Task: estimate the LC-ωPBE-D3(BJ)/SMD//B3LYP-D4 result for the aqueous oxidation of the Si-Ge bond of Si(OH)-Ge at a corner of a ten-atom cage cut from silicon and capped with H, as on a (111) face, with Si elsewhere (a cluster model of SiGe) by H2O2 (1 M etchant, +3 explicit H2O, multi-step oxidation) (remark: this method missed its lab check; the change with temperature is unreliable; ωB97M-V's barriers for Ge and SiGe are far above those from measured etch rates).
Answer: log10 of the Eyring rate per bond in s⁻¹ (80 °C, 1 mol/L of etchant) -5.7

Task: estimate the PBE0-D3(BJ)/SMD//B3LYP-D4 result for the aqueous H2O2 etch step on an oxidized Hf nitride surface (cluster HfF3-NHHf(OH)3, Hf-N bond broken, O-O bond kept) (1 M etchant, 3 more waters treated explicitly, bond from the metal to the incoming group forms first) (remark: this method missed its lab check; the change with temperature is unreliable; the metal has fewer neighbors than in many solids, so may react far more easily than its film; the metal may hold too few waters; ωB97M-V's barriers on metals are below measured ones; forms with a further bridge, which can be much lower, were left out).
Answer: log10 of the Eyring rate per bond in s⁻¹ (80 °C, 1 mol/L of etchant) 3.5

Task: estimate the ωB97M-V/C-PCM//B3LYP-D4 result for Si(OH)3-OH(aq) hydrolysis via Si–O scission (2 additional explicit water molecules, pure water, associative mechanism) (remark: this method missed its lab check; the change with temperature is unreliable).
Answer: log10 of the Eyring rate per bond in s⁻¹ (80 °C, in pure water) -4.3 and log10 of the Eyring rate per bond in s⁻¹ (160 °C, in pure water) -2.9

Q: What does PBE0-D3(BJ)/SMD//B3LYP-D4 give for the aqueous cleavage of the Si-O bond of SiH2(SiH3)-OH (a cluster model of silicon) by F⁻ (3 further explicit waters, etchant at 1 mol/L, associative path) (remark: this method missed its lab check; the change with temperature is unreliable; rough, as its top isn't a saddle)?
A: The log10 of the Eyring rate per bond in s⁻¹ (80 °C, 1 mol/L of etchant) is -1.4.

Task: estimate the PBE0-D3(BJ)/SMD//B3LYP-D4 result for the aqueous cleavage of the Si-Si bond of SiH(OH)-SiH2 in the ring SiH(OH)(SiH2)5 (a cluster model of amorphous silicon) by F⁻ (3 additional explicit H₂O, etchant at 1 mol L⁻¹, associative reaction path) (remark: this method missed its lab check; the change with temperature is unreliable; rough, as its top isn't a saddle).
Answer: log10 of the Eyring rate per bond in s⁻¹ (80 °C, 1 mol/L of etchant) 3.4

Task: estimate the PBE0-D3(BJ)/SMD//B3LYP-D4 result for the reaction of GeH(SiH3)(OH)–SiH3 (model compound for SiGe) with HF and the H3O⁺ ion that cleaves the Ge–Si linkage in water (3 extra explicit H2O, [preassociated etchant] = 1 M, direct route, no adduct) (remark: this method missed its lab check; the change with temperature is unreliable; ωB97M-V's barriers for Ge and SiGe are far above those from measured etch rates).
Answer: log10 of the Eyring rate per bond in s⁻¹ (80 °C, 1 mol/L of preassociated etchant) -11.3

Q: What does r2SCAN-D4/SMD//B3LYP-D4 give for the wet-etch step in which aqueous F⁻ breaks the Si-N bond of the SiCN cluster model SiF3-N(CH3)SiH3 (3 additional explicit H₂O, etchant at 1 mol L⁻¹, associative reaction path) (remark: this method missed its lab check; the change with temperature is unreliable; ωB97M-V's Si-N barriers are far below those from measured etch rates)?
A: The log10 of the Eyring rate per bond in s⁻¹ (80 °C, 1 mol/L of etchant) is 6.5.

Q: What does LC-ωPBE-D3(BJ)/SMD//B3LYP-D4 give for water-induced rupture of the Ge–Ge bond in the model germanium cluster GeH(OH)2-GeH3 with the aid of H3PO4 in aqueous medium (3 more waters included explicitly, 1 mol dm⁻³ etchant, proceeds directly with no adduct) (remark: this method missed its lab check; the change with temperature is unreliable; ωB97M-V's barriers for Ge and SiGe are far above those from measured etch rates)?
A: The log10 of the Eyring rate per bond in s⁻¹ (80 °C, 1 mol/L of etchant) is -13.1 and the log10 of the Eyring rate per bond in s⁻¹ (160 °C, 1 mol/L of etchant) is -10.2.